| Compound | Space group | Theory | Remark | Lowest q = 0 optical phonon frequency ν_opt (minus sign if imaginary) [cm-1] |
|---|---|---|---|---|
| Bi₄P₃Se | Pm | HSE06 | doubtful: it relaxed to a cell whose proportions differ from the given one's by over 8% | 39.75 |
| Nb₂IrGa₃ | R3̄m | PET-OMat-S (machine-learned potential) | - | 55.25 |
| Ti₃Rh₆Fe₂Ir | C2/m | PET-OMat-S (machine-learned potential) | - | 81.12 |
| Au₂CuTiTe₄ | I4̄2m | PBEsol | - | 17.34 |
| TlHF₂ | R3̄m | HSE06 | - | 62.27 |
| RuCrSb2 | Pmc21 | SevenNet-0 (machine-learned potential) | - | 59.30 |